Computed values

With rev-vdW-DF2, we obtain for CHCN adsorbed on N/Ti-terminated TiN(100) a minimum adsorbate–surface C–Ti distance of 2.12 Å, a minimum adsorbate–surface N–Ti distance of 2.03 Å, an adsorbate C–H bond length of 1.09 Å, a C–C bond length in the adsorbate of 1.33 Å and an adsorbate C–N bond length of 1.22 Å.